DFT results

| compound | space group | method | result | lab value |
|---|---|---|---|---|
| Mn2(SO4)3 | P21/c | r2SCAN+U | formation enthalpy -1.67 eV atom⁻¹ | Mn2(SO4)3 (phase not stated): formation enthalpy -666.9 kcal/mol (298 K) |
| Sr2Ga5Ge | Cmcm | r2SCAN | (ρλ)_max (worst transport axis) 40.5 ×10⁻¹⁶ Ω m² | - |
| Sr3Pm2PuN6 | C2/m | r2SCAN | d_NN(Pu–N) 2.20 Å; d_NN(Pm–N) 2.48 Å; d_NN(Sr–N) 2.62 Å | - |
| CrMnIrSi | F-43m | r2SCAN | interband contribution to ε_2 at 3 eV 21; interband contribution to ε_2 at 5 eV 11 | - |
| Mn5In3O12 | P1 | r2SCAN+U | volume per atom 10.6 Å^3/atom | - |
| Mg2Ag7Sn2Bi | Cmmm | r2SCAN | Ag 4d electron count per atom (filled states) 9.8; DOS-weighted average of E − E_F over occupied Ag 4d states -4.98 eV; Sn 5s electron count per atom (filled states) 1.7; DOS-weighted average of E − E_F over occupied Sn 5s states -7.44 eV; Sn 5p electron count per atom (filled states) 3.5; DOS-weighted average of E − E_F over occupied Sn 5p states -2.83 eV | - |
| CrCl2 | P21/c | r2SCAN+U | Cr 3d electron count per atom (filled states) 4.6; chromium 3d band centre (filled states only, valence band top at zero) -1.66 eV; Cl 3p electron count per atom (filled states) 5.5; chlorine 3p band centre (filled states only, valence band top at zero) -3.67 eV | - |
| Zr2Co3Sn | P63/mmc | r2SCAN | mean combined spin moment of each Co atom and the polarization it induces 1.49 μB | - |